Simulation summary

- DyTiGe, (001) film, about 8 Å thick: PBEsol+DMFT largest screened d-shell local moment in the paramagnetic phase 0.387 μ_B, largest instantaneous d-shell moment m$_{inst}$ 1.658 μ_B, quasiparticle mass renormalisation 1.372
- hexagonal Sc-Pt-Zn compound ScPt$_2$Zn$_3$ (P6/mmm, no. 191), neutral Sc on the Zn site, 36-atom cell, from the pure elements: SCAN+rVV10 (remark: doubtful: it includes the strain energy of another functional's geometry) formation enthalpy -0.6 eV
- BiSb3S3Te3 (Pm): mTASK m$_e$* 0.20 mₑ
- tetragonal CeCuOTe (P4/nmm, no. 129), (1 0 0) surface plane, 4.0 Å film: PBEsol+SOC E$_{surf}$ 0.6 J/m^2
- orthorhombic CaV$_2$O$_5$ (calcium vanadium oxide) (Pmmn, no. 59), Al incorporated on the vanadium sublattice, 1 in 8: HSE energy of substitution 0.5 eV
- tetragonal LaRuIrB$_2$ (lanthanum ruthenium iridium boride) (I$\bar{4}$m2, no. 119), (1 0 0) surface plane, 3.9 Å film: r²SCAN E$_{surf}$ 2.0 J/m^2
- CrCuBaAs₂ (I-4m2, no. 119): GGA-PBEsol minimum optical phonon frequency ω$_{min}$ at the Γ point (imaginary modes negative) 82.18 cm^-1
- MgZn7SeTe7 (Pmm2): PET-OMat-S (machine-learned potential) G$_H$ 19.11 GPa, Young's modulus E in the Hill approximation 49.86 GPa, ω$_{max}$(Γ) of the simulation cell 268.1 cm^-1, mixing energy relative to Mg$_8$SeTe$_7$ and Zn$_8$SeTe$_7$ in the Pmm2 structure -8.784 meV per atom, VRH Poisson's ratio 0.304, longitudinal acoustic velocity (polycrystalline average) 3.632 km/s
- YScCS (R3m), (11-20) surface, 5.3 Å film: r²SCAN mean NN distance 2.317 Å, slab thickness between the outermost nuclei 4.094 Å, closest atom–atom distance 2.156 Å
- Mg3Y4Ru2 (P2/m), (110) surface, 10.2 Å film: AM05 WF 2.5 eV
- RhAgP2O8 (P-1), neutral Ag-on-P antisite, 36-atom cell, from the pure elements: HSE (remark: doubtful: it includes the strain energy of another functional's geometry) formation enthalpy 11.9 eV
- tetragonal Rb$_3$AuI$_2$ (rubidium gold iodide) (I4/mmm, no. 139), (1 0 0) surface plane, 10.2 Å film: HSE mean NN distance 3.565 Å, slab thickness between the outermost nuclei 7.953 Å, closest atom–atom distance 3.490 Å